First-principles data

## Co$_6$IrNi$_2$Pt in #6
DFT (LDA) results
remark: doubtful: it includes the strain energy of another functional's geometry
formation energy referenced to the R3m phases of IrCo$_3$Ni and PtCo$_3$Ni: 6.441 meV per atom